PBE predicts that a (11-20)-oriented surface of Bi₃AuGa₂ in P6/mmm (slab thickness = 8.2 Å) has an electron work function of 3.91 eV.

PBEsol predicts that a (010)-oriented surface of Sn₂Ni₃Ag₂ in Cm (slab thickness = 4.0 Å) has an electron work function of 4.49 eV.